First-principles data

At the r²SCAN level, Ca₄Po₃Te (Pm3̄m) ((001)-plane biaxial strain: +2.4%) shows a crystallographic density Dx of 5.318 g/cc, a mean nearest-neighbour distance of 3.224 angstrom, a d_min(Ca–first shell) of 3.224 angstrom, a distance from Ca to its farthest first-shell neighbor of 3.328 angstrom and a strain along the (001) plane normal of -0.783 %.
At the r²SCAN level, CsRbHgGeSe4 (I222) shows a crystallographic density Dx of 5.273 g/cc, a mean nearest-neighbour distance of 2.714 angstrom, a lattice parameter a of 7.057 angstrom, a unit-cell edge length b of 8.414 angstrom, a length of lattice vector c of 8.565 angstrom and an average distance d_avg from Rb to the 14 nearest atoms of 3.816 angstrom.
According to r2SCAN+D3(BJ), Pt₃Te₂Se₄ (Cm) has a crystallographic density Dx of 9.707 g/cc, a mean nearest-neighbour distance of 2.560 angstrom, a lattice parameter a of 12.27 angstrom, a unit-cell edge length b of 3.849 angstrom, a length of lattice vector c of 8.409 angstrom and a β (conventional cell) of 94.84 degrees.
At the r²SCAN level, BiTe (Fm-3m) shows a crystallographic density Dx of 8.253 g/cc, a mean nearest-neighbour distance of 3.235 angstrom, a lattice parameter a of 6.470 angstrom and an average Bi-site bond length (6 nearest neighbors) of 3.235 angstrom. In the lab, BiTe (Fm-3m) shows a = 6.47 Å (halite, 298 K). In the lab, BiTe (tsumoite, P-3m1) shows a density of 8.23 g/cm³ (calculated from X-ray cell).
At the HSE level, KAuSi₂ (P4/mmm) shows a crystallographic density Dx of 2.838 g/cc, a mean nearest-neighbour distance of 2.538 angstrom, a lattice parameter a of 5.049 angstrom, a length of lattice vector c of 6.709 angstrom and an average distance from the Si site to the atoms in its nearest-neighbour shell of 2.055 angstrom.
At the GGA-PBEsol level, Ag3NiCu2Sn2 (Amm2) shows a crystallographic density Dx of 9.798 g/cc, a mean nearest-neighbour distance of 2.734 angstrom, a lattice parameter a of 4.493 angstrom, a unit-cell edge length b of 5.648 angstrom, a length of lattice vector c of 9.976 angstrom and an average Ni-site bond length (12 nearest neighbors) of 2.816 angstrom.
According to r²SCAN, CSi₉ (Imm2) has a crystallographic density Dx of 2.468 g/cc, a mean nearest-neighbour distance of 2.177 angstrom, a lattice parameter a of 3.680 angstrom, a unit-cell edge length b of 18.57 angstrom, a length of lattice vector c of 5.212 angstrom and an average C-site bond length (4 nearest neighbors) of 2.017 angstrom.
At the HSE level, CsRbPdCl4 (Pmmm) shows a crystallographic density Dx of 3.047 g/cc, a mean nearest-neighbour distance of 2.653 angstrom, a lattice parameter a of 4.534 angstrom, a unit-cell edge length b of 7.299 angstrom, a length of lattice vector c of 7.685 angstrom and an average distance from the Cl site to the atoms in its nearest-neighbour shell of 2.313 angstrom.
According to r²SCAN, ZrTiSi (I4/mmm) has a crystallographic density Dx of 5.271 g/cc, a mean nearest-neighbour distance of 2.710 angstrom, a lattice parameter a of 3.779 angstrom, a length of lattice vector c of 14.76 angstrom and a minimum nearest-neighbour distance for Ti of 2.672 angstrom.
At the r²SCAN level, LiMgSc₂Pt₂ (P1̄) shows a crystallographic density Dx of 7.958 g/cc, a mean nearest-neighbour distance of 2.711 angstrom, an average distance d_avg from Mg to the 12 nearest atoms of 2.925 angstrom and an average distance d_avg from Li to the 12 nearest atoms of 2.902 angstrom.
At the r²SCAN level, BaPbF₄ (P4/mmm) shows a crystallographic density Dx of 6.287 g/cc, a mean nearest-neighbour distance of 2.599 angstrom, a lattice parameter a of 4.283 angstrom, a length of lattice vector c of 6.055 angstrom and an average Pb-site bond length (4 nearest neighbors) of 2.588 angstrom.
At the r²SCAN level, ordered TaAl₀.₅Ga₀.₅B (Pm) shows a crystallographic density Dx of 10.68 g/cc, a mean nearest-neighbour distance of 2.226 angstrom, an average distance d_avg from Al to the 9 nearest atoms of 2.703 angstrom and an average distance d_avg from Ga to the 9 nearest atoms of 2.705 angstrom.
According to r²SCAN, YCuSe₂ (R3̄m) has a crystallographic density Dx of 4.445 g/cc, a mean nearest-neighbour distance of 2.395 angstrom, a lattice parameter a of 4.235 angstrom, a length of lattice vector c of 22.40 angstrom and an average distance from the Se site to the atoms in its nearest-neighbour shell of 2.238 angstrom. Experimentally, YCuSe2 (trigonal, P-3) has a density of 5.57 g/cm³ (X-ray).
According to HSE, ordered Sc₀.₅Al₀.₅N (Cmmm) has a crystallographic density Dx of 3.243 g/cc, a mean nearest-neighbour distance of 1.937 angstrom, a lattice parameter a of 7.646 angstrom, a unit-cell edge length b of 8.166 angstrom, a length of lattice vector c of 3.279 angstrom and an average distance d_avg from Al to the 4 nearest atoms of 1.911 angstrom.
At the r²SCAN level, FeCuP (P4/nmm) shows a crystallographic density Dx of 7.005 g/cc, a mean nearest-neighbour distance of 2.219 angstrom, a lattice parameter a of 3.620 angstrom, a length of lattice vector c of 5.439 angstrom and an average distance from the Cu site to the atoms in its nearest-neighbour shell of 2.255 angstrom.
According to r²SCAN, VNi₂Si₂ (I4/mmm) has a crystallographic density Dx of 6.086 g/cc, a mean nearest-neighbour distance of 2.332 angstrom, a lattice parameter a of 3.466 angstrom, a length of lattice vector c of 10.20 angstrom and an average V-site bond length (16 nearest neighbors) of 2.891 angstrom.
At the r²SCAN level, Na₂CdSnS₄ (I4̄) shows a crystallographic density Dx of 3.149 g/cc, a mean nearest-neighbour distance of 2.514 angstrom, a lattice parameter a of 6.446 angstrom, a length of lattice vector c of 10.29 angstrom and an average distance d_avg from Na to the 4 nearest atoms of 2.779 angstrom.
At the GGA-PBEsol level, MnAlSn (I4mm) shows a crystallographic density Dx of 7.369 g/cc, a mean nearest-neighbour distance of 2.599 angstrom, a lattice parameter a of 3.230 angstrom, a length of lattice vector c of 8.666 angstrom and an average Sn-site bond length (14 nearest neighbors) of 2.904 angstrom.
According to r²SCAN, CsIF₆ (R3̄m) has a crystallographic density Dx of 3.829 g/cc, a mean nearest-neighbour distance of 2.161 angstrom and an average I-site bond length (6 nearest neighbors) of 1.996 angstrom.
At the r²SCAN level, ordered Ti₀.₅Zr₀.₅B (Amm2) shows a crystallographic density Dx of 5.496 g/cc, a mean nearest-neighbour distance of 2.139 angstrom, a lattice parameter a of 3.150 angstrom, a unit-cell edge length b of 3.421 angstrom, a length of lattice vector c of 9.014 angstrom and an average Zr-site bond length (7 nearest neighbors) of 2.527 angstrom.
At the r²SCAN level, Cu₂TiTe₃ (Imm2) shows a crystallographic density Dx of 5.679 g/cc, a mean nearest-neighbour distance of 2.585 angstrom, a lattice parameter a of 4.285 angstrom, a unit-cell edge length b of 12.57 angstrom, a length of lattice vector c of 6.054 angstrom and an average Ti-site bond length (4 nearest neighbors) of 2.645 angstrom.
At the r²SCAN level, Hf₂TaAu (P4/mmm) shows a crystallographic density Dx of 15.53 g/cc, a mean nearest-neighbour distance of 2.942 angstrom, a lattice parameter a of 3.314 angstrom, a length of lattice vector c of 7.154 angstrom and an average Au-site bond length (8 nearest neighbors) of 2.960 angstrom.
According to r²SCAN, MAX-phase Hf₂SnN has a crystallographic density Dx of 12.24 g/cc, a mean nearest-neighbour distance of 2.448 angstrom, a lattice parameter a of 3.252 angstrom, a length of lattice vector c of 14.51 angstrom and an average Sn-site bond length (6 nearest neighbors) of 3.030 angstrom. Measurements on it find a = 3.31, c = 14.3 Å (MAX phase).
According to r²SCAN, BaAsH (R3m) has a crystallographic density Dx of 4.479 g/cc, a mean nearest-neighbour distance of 1.999 angstrom, a lattice parameter a of 5.021 angstrom, a length of lattice vector c of 10.86 angstrom and an average distance from the As site to the atoms in its nearest-neighbour shell of 1.544 angstrom.
At the r²SCAN level, MgPb3O4 (P-43m) shows a crystallographic density Dx of 7.794 g/cc, a mean nearest-neighbour distance of 2.171 angstrom, a lattice parameter a of 5.328 angstrom and an average Pb-site bond length (4 nearest neighbors) of 2.417 angstrom.
At the r²SCAN level, CoNiZn₂ (P4/mmm) shows a crystallographic density Dx of 9.018 g/cc, a mean nearest-neighbour distance of 2.459 angstrom, a lattice parameter a of 3.977 angstrom, a length of lattice vector c of 2.891 angstrom and an average Co-site bond length (8 nearest neighbors) of 2.459 angstrom.
At the r²SCAN level, NaIrSe2 (P-3m1) shows a crystallographic density Dx of 7.549 g/cc, a mean nearest-neighbour distance of 2.642 angstrom, a lattice parameter a of 3.820 angstrom, a length of lattice vector c of 6.495 angstrom and an average Na-site bond length (8 nearest neighbors) of 3.053 angstrom.
At the r²SCAN level, Mn₂Fe₄Al₅Sn (Imm2) shows a crystallographic density Dx of 5.087 g/cc, a mean nearest-neighbour distance of 2.526 angstrom, a lattice parameter a of 5.033 angstrom, a unit-cell edge length b of 8.603 angstrom, a length of lattice vector c of 8.848 angstrom and an average distance d_avg from Sn to the 6 nearest atoms of 2.640 angstrom.
According to r²SCAN, Ge₃Pb₃C₂ (Cm) has a crystallographic density Dx of 8.202 g/cc, a mean nearest-neighbour distance of 2.240 angstrom, a unit-cell edge length b of 3.431 angstrom, a length of lattice vector c of 9.626 angstrom, a β (conventional cell) of 117.3 degrees and an average distance from the Pb site to the atoms in its nearest-neighbour shell of 2.310 angstrom.
At the r²SCAN level, TaV₂Ru₃Co₃Pt₃ (P1̄) shows a crystallographic density Dx of 14.11 g/cc, a mean nearest-neighbour distance of 2.578 angstrom, a lattice parameter a of 5.215 angstrom, a unit-cell edge length b of 5.353 angstrom, a length of lattice vector c of 6.500 angstrom and an average distance d_avg from V to the 12 nearest atoms of 2.647 angstrom.
According to HSE, Cd4SbAsI2 (I-4) has a crystallographic density Dx of 5.125 g/cc, a mean nearest-neighbour distance of 2.734 angstrom, a lattice parameter a of 6.602 angstrom, a length of lattice vector c of 13.38 angstrom, an average distance d_avg from As to the 4 nearest atoms of 2.575 angstrom and an average distance d_avg from Sb to the 4 nearest atoms of 2.735 angstrom.
According to r²SCAN, zinc-blende InSb (uniaxial strain ε = +3.6% along [110]) has a crystallographic density Dx of 5.488 g/cc, a mean nearest-neighbour distance of 2.841 angstrom, a d_min(In–first shell) of 2.841 angstrom, a distance from In to its farthest first-shell neighbor of 2.870 angstrom and an avg. transverse strain εT of -0.966 %. When unstrained InSb (zincblende, F-43m) is measured, the density is 5.8 g/cm³ (300 K).